First-principles data

[r2SCAN+rVV10] wurtzite GaN alloyed with Gd at 33.3% of the cation sites, (0001)-oriented film at 0% biaxial strain, single Ga32Gd16N48 special quasirandom structure (remark: not checked against measurements): longitudinal wave velocity along the c axis at constant electric displacement = 5.90 km s⁻¹
[HSE06] wurtzite GaN with Ca on 8.33% of the cation sites and Sn on 8.33% of the cation sites, stress-free, one quasi-random Ga40Ca4Sn4N48 cell (remark: not checked against measurements): longitudinal wave velocity along the c axis at constant electric displacement = 7.47 km s⁻¹
[r2SCAN] wurtzite Al0.83Sc0.17N alloyed with Gd at 2.08% of the cation sites, relaxed lattice parameters and positions (zero stress), one Al39Sc8GdN48 SQS, no configurational averaging: longitudinal wave velocity along the c axis at constant electric displacement = 9.55 km s⁻¹
[r2SCAN] wurtzite AlN with 33.3% Sc on the cation sublattice, the Sc atoms filling neighboring basal planes in turn, Al32Sc16N48 periodic cell, no epitaxial constraint, relaxed lattice: longitudinal wave velocity along the c axis at constant electric displacement = 9.40 km s⁻¹